| formula | symmetry | theory | result |
|---|---|---|---|
| HfCu2Se2S | P21/m | DFT-PBEsol | optical transition energy (median) 3.069 eV; mixing energy relative to Cu2HfS3 and Cu2HfSe3 in the P21/m structure -8.955 meV per atom |
| NbScO4 | Pnc2 | BEEF-vdW | optical transition energy (median) 6.559 eV |
| Cs2CuAuCl6 | I4/mmm | DFT (r2SCAN) | optical transition energy (median) 1.014 eV |
| Ga4TeSeS2 | Cm | PBE0 | optical transition energy (median) 6.280 eV |